Calculated properties

According to r2SCAN meta-GGA, Sn substituting for Si in Sc3PdAl3Si2 (P31m) (1 in 6) has a substitution energy of 0.82 eV.

At the r2SCAN+D3(BJ) level, Si substituting for C (next to 3 Ti and 3 V) in Ti5V3C2N2 (Cm) (1 in 4) shows a substitution energy of 3.20 eV.